a Si vacancy near the interface of SiO2 on relaxed Si0.5Ge0.5(001), 0.8 Å into the Si0.5Ge0.5 from interface 2, at a site bonded to 1 Ge + 2 O + 1 Si by HSE06 (remark: one site in one model; the defect moves or rebonds away from this site; this method missed its lab check; includes rebonding) => E_T,vert(-1→0) − E_V(Si0.5Ge0.5) 0.09 eV, reorganization energy in the final charge state, q = -1 → 0 0.19 eV, mass-weighted distortion ΔQ (0/-1) 18.4 amu^½ Å